{"compound": "PtSi29N40", "space_group": "P1", "method": "r2SCAN0", "magnetization M [Bohr magnetons per atom]": 0.00}
{"compound": "Ta7Nb8C16Bi(312) slab", "space_group": "P-1", "method": "DFT (r2SCAN)", "surface energy σ [J m-2]": 1.34}